Simulation summary

At the PBEsol level, UCo5Si3 (P4/mmm, no. 123) (under biaxial strain of +0.75% in the (001) plane) shows a net magnetization of 0.6 μB/atom. According to HISS, LaDyCu2Si2 (P-3m1, no. 164) has a net magnetization of 0.8 μB/atom. At the r2SCAN level, Ce2Pd4CuGa3 (P-4m2, no. 115) shows a net magnetization of 0.2 μB/atom. According to r2SCAN, BaSrCo4O8 (P-31m, no. 162) (remark: not the ground state) has a net magnetization of 1.1 μB/atom. According to LDA, SrIrRhO6 (P-31m) has a net magnetization of 0.0 μB/atom. According to LDA, Cr3Ge (Fm-3m, no. 225) has a net magnetization of 0.0 μB/atom. According to LDA+SOC, MgAu2CoC (P4/mmm) has a net magnetization of 0.2 μB/atom. At the PBEsol level, ScTaMn4 (P4/mmm, no. 123) shows a net magnetization of 0.3 μB/atom. According to r2SCAN, SrBaZrVO6 (F-43m, no. 216) has a net magnetization of 0.1 μB/atom. According to PBEsol, U3ReO12 (Im-3m, no. 229) (under biaxial strain of +0.75% in the (110) plane) has a net magnetization of 0.1 μB/atom. According to r2SCAN, CoNiFe6 (Cmmm, no. 65) has a net magnetization of 2.3 μB/atom. At the PBEsol level, MnNi2As (P4/mmm, no. 123) shows a net magnetization of 0.0 μB/atom.